Computed values

- wurtzite Al0.75Sc0.25N with 4.17% Mg on the cation sublattice and 4.17% O on the anion sublattice, fully relaxed, single Al34Sc12Mg2N46O2 SQS, single domain: PBEsol (remark: the same calculation in r2SCAN+rVV10 missed its lab check) piezoelectric constant d33 20.9 pm/V, piezoelectric constant d31 -7.7 pm/V, piezoelectric constant d15 -3.1 pm/V, piezoelectric constant d33,f of a clamped film (along c) 11.60 pm/V
- gaseous As(CF3)3, name: tris(trifluoromethyl)arsine: ωB97X-D3(BJ) As-C distance (center to ligand) 2.009 Å, C-As-C angle 96 degrees
- amorphous InGaZnO4 of low density (5.53 g/cm³), O atom (bonded to 2 Ga and 1 Zn at 1.84 to 2.22 Å), defect-free, quenched sample 1: r²SCAN with semicore states (remark: such values missed their lab check; a learned potential made the glass) quadrupole coupling C_Q of ¹⁷O 4.97 MHz
- fluorinated α-Al2O3(0001), θ(F) = 15.3 nm⁻², ligand transfer F* + BBr3 → Br* + BFBr2, which hands Br to a top Al atom (originally bonded to 3 O and 3 F), lateral cell area of 1.37 nm²: r²SCAN+rVV10 (remark: this method missed its lab check on barriers; a surface atom is also pulled from its site) activation barrier (from the adsorbed state) 2.74 eV, transition-state energy (relative to the separated reactants) 2.41 eV, reverse barrier (from the adsorbed products) 0.70 eV, overall barrier (largest rise from any state to a later one, desorption included) 2.74 eV
- hexagonal Pd2 Si1 (space group P-62m, no. 189), isolated [0001] wire in vacuum, 0.96 nm in diameter,, wire stoichiometry Pd12Si6, 18 atoms in the 1D unit cell: r2SCAN share of the bulk's bonds lost in the ideal cut (bonds of up to 3.06 Å) 28 %, share of undercoordinated atoms in the ideal cut 67 %
- a-InGaZnO (In:Ga:Zn = 2:1:1), O atom (neighbours In at 2.04 Å (which has 4 O), In at 2.15 Å (6 O), In at 2.20 Å (5 O), In at 2.24 Å (6 O); 2.71 Å from the defect) at an O vacancy (charge +1; the missing O was bonded to 3 In and 1 Ga; nearest metals In at 1.9 Å, Ga at 2.2 Å, In at 2.7 Å, In at 3.4 Å and In at 3.6 Å): r2SCAN (remark: not checked against measurements; a learned potential made the glass; this form is never the stable one in HSE06) isotropic ¹⁷O hyperfine coupling -60.6 MHz, principal ¹⁷O hyperfine value (smallest in size) -51.0 MHz, principal ¹⁷O hyperfine value (middle in size) -51.3 MHz, principal ¹⁷O hyperfine value (largest in size) -79.4 MHz
- dehydrated amorphous SiO2 surface exposing strained silicon atoms and bearing 1.4 free OH groups per square nanometer, surface O atom (bonded to Si, and to Si of the adsorbate; 0.9 Å below the adsorbate-free surface's top heavy atom) beside reacted SiH2(NEt2)2 (split into C4H12NSi (on O) and C4H10N (on Si)), surface concentration Γ = 0.69 nm⁻²: PBEsol ΔSCF on r²SCAN+rVV10 geometries (remark: its lab check passed, but had no case like this; one small patch, and a learned potential made the glass; the surface is metastable, as it has a lower form; other products may be lower) core-level O 1s binding energy (from the vacuum level of the adsorbate-free surface, calibrated to one measured line) 537.85 eV, core-level O 1s binding-energy shift (relative to the substrate's own line) -0.32 eV
- Si adsorbed on free-standing single-layer 2H-MoSe2: r²SCAN+rVV10 (remark: such values missed their lab check) transition level above valence band (+2/+1) 0.13 eV, transition level below conduction band (+2/+1) 1.44 eV, transition level relative to the vacuum level (+2/+1) -5.45 eV